When the hexagonal BaAg5(11-21)/monoclinic HfSe3(10-1) interface is calculated with r²SCAN+rVV10, the shortest nearest-neighbor distance across the interface is 2.51 Å and the interface dipole is -2.05 eV.
When the cubic YPd3(100)/cubic TaN(100) interface is calculated with r²SCAN+rVV10, the interface separation energy is 2.50 J/m2, the shortest nearest-neighbor distance across the interface is 2.41 Å and the CPD is 1.61 eV.
We ran r2SCAN meta-GGA on Fe3Co3Si2 in R3m and found that its formation energy per atom is -0.38 eV per atom.
We ran r²SCAN+rVV10 with HSE06 band edges on a β-ThCl4(101)/cubic Ge(111) stack and found that its Ev(ThCl4) - Ev(Ge) is -3.78 eV and its Ec(ThCl4) - Ec(Ge) is 0.623 eV.
We ran r²SCAN+rVV10 on Cmc21 Mg2PN3(100) on Fm-3m CaO(100) and found that its interface separation energy is 0.711 J/m2, its shortest nearest-neighbor distance across the interface is 2.09 Å and its interface dipole is 0.585 eV.
We ran r²SCAN+rVV10 on Fm-3m Cu(111) on R-3m CuGaO2(01-12) (remark: this method failed a lab check: work of separation) and found that its interface separation energy is 1.26 J/m2.
When the hexagonal MoS2(0001)/rhombohedral NaBiO3(0001) interface is calculated with r²SCAN+rVV10, the interface separation energy is 0.328 J/m2, the shortest nearest-neighbor distance across the interface is 3.03 Å and the interface dipole is 0.553 eV.
We ran r²SCAN with hybrid band edges on a-Al0.6Zr0.4O1.7 on GaN (remark: a learned potential made the glass; this method failed a lab check: barrier for electrons) and found that its electron injection barrier is 2.25 eV.
When Sc3YO6 in P2_1/m is calculated with r2SCAN meta-GGA, the mean atomic volume is 11.5 Å³/atom.
When a half-Heusler YPtSb(110)/cubic ZnSe(110) stack is calculated with r²SCAN+rVV10 with HSE06 band edges, the Ev(YPtSb) - Ev(ZnSe) is 1.73 eV and the Ec(YPtSb) - Ec(ZnSe) is 0.0280 eV.
We ran r²SCAN+rVV10 with HSE06 band edges on a cubic ZnSe(110)/orthorhombic Sc2Se3(001) stack and found that its Ev(ZnSe) - Ev(Sc2Se3) is -0.364 eV and its Ec(ZnSe) - Ec(Sc2Se3) is 0.728 eV.
We ran r²SCAN+rVV10 on the cubic BaS(100)/anti-K2NiF4-type Ca4P2O(001) interface and found that its interface separation energy is 1.24 J/m2, its shortest nearest-neighbor distance across the interface is 2.79 Å and its interface dipole is -0.391 eV.
We ran r²SCAN+rVV10 with HSE06 band edges on tetragonal BaAl2Te4(100) covered by face-centered cubic Pd(100) (remark: this method failed a lab check: a barrier's change between two metals on one substrate) and found that its barrier height ΦBn is 0.488 eV and its barrier height ΦBp is 1.52 eV.
We ran r²SCAN+rVV10 on the monoclinic Ir4Si5(001)/stannite-type Cu2CdGeTe4(001) interface (remark: this method failed a lab check: work of separation) and found that its interface separation energy is 1.22 J/m2.
We ran r²SCAN+rVV10 with HSE06 band edges on MgI2 on WS2 and found that its Ec(MgI2) - Ec(WS2) is 1.30 eV.
When a cubic ZnSe(100)/cubic NaCl(100) stack is calculated with r²SCAN+rVV10 with HSE06 band edges, the Ev(ZnSe) - Ev(NaCl) is 3.09 eV and the Ec(ZnSe) - Ec(NaCl) is -1.26 eV.
When the cubic Ir(110)/cubic Si(111) interface, fit 4 is calculated with r²SCAN+rVV10, the shortest nearest-neighbor distance across the interface is 2.32 Å and the interface dipole is 0.443 eV.
When the trigonal TiTe2(0001)/3C-Ag(111) interface is calculated with r²SCAN+rVV10, the interface separation energy is 0.993 J/m2, the shortest nearest-neighbor distance across the interface is 2.78 Å and the CPD is 0.549 eV.
We ran r²SCAN+rVV10 with HSE06 band edges on a tetragonal ScVO4(110)/wurtzite-stannite Cu2CdSiS4(110) stack and found that its Ev(ScVO4) - Ev(Cu2CdSiS4) is -3.05 eV and its Ec(ScVO4) - Ec(Cu2CdSiS4) is -1.26 eV.
We ran r2SCAN meta-GGA on Be2ZnSe3 in Cc and found that its D_calc is 4.69 g/cm3, its decomposition energy (negative if stable) is 14 meV atom⁻¹ and its E_coh is 3.67 eV per atom.
When Cmmm Nb5B6(010) on P21/c La2SiO5(010), fit 2 is calculated with r²SCAN+rVV10, the shortest nearest-neighbor distance across the interface is 2.06 Å and the interface dipole is 2.20 eV.
When Fm-3m LaSb(100) on P-3m1 Ag2F(10-10) is calculated with r²SCAN+rVV10, the interface separation energy is 1.64 J/m2, the shortest nearest-neighbor distance across the interface is 2.26 Å and the CPD is -1.11 eV.
We ran r²SCAN+rVV10 on P63/mmc Hf(0001) on P63/mmc AuSn(10-10) and found that its interface separation energy is 2.98 J/m2, its shortest nearest-neighbor distance across the interface is 2.80 Å and its CPD is 0.154 eV.
When the L12 VRh3(100)/orthorhombic Sb2S3(100) interface is calculated with r²SCAN+rVV10, the shortest nearest-neighbor distance across the interface is 2.27 Å and the interface dipole is -0.414 eV.